Computed values

r²SCAN on r²SCAN+rVV10 geometries predicts that a free-standing (101) film of 6 cation layers cut from anatase (I41/amd) TiO2 (2×1 cell, bare, doped with 1 Ca for Ti and 1 O vacancy per 39 Å² cell, dopants in the second cation layer) (remark: not checked against measurements) has a solution energy (taking up rock-salt CaO and giving off rutile TiO2) of 1.350 eV per Ca and a vacuum-level step change ΔΔE_vac (doped minus undoped, dopant side minus opposite side) of -0.04 eV.
HISS gives Ca on Ga's site next to a vacancy of O in β-Ga2O3 (space group C2/m) (on the O site with 3 Ga neighbours at a mean 1.91 Å and the Ga site with 6 O neighbours at a mean 2.00 Å, net spin 1 μB at charge +2 and 0 μB at charge +1, in a metastable form at charge +2) (remark: such values missed their lab check) a Franck–Condon relaxation energy in charge state +2 after a vertical transition from charge state +1 of 1.34 eV, a Huang–Rhys factor for lattice relaxation after the charge-state change +1 → +2, evaluated in charge state +2 of 41, an effective phonon energy at charge +2, +2/+1 configuration coordinate of 28 meV, a Franck–Condon relaxation energy in charge state +1 after a vertical transition from charge state +2 of 1.51 eV, a Huang–Rhys factor for lattice relaxation after the charge-state change +2 → +1, evaluated in charge state +1 of 42 and an effective phonon energy at charge +1, +2/+1 configuration coordinate of 32 meV.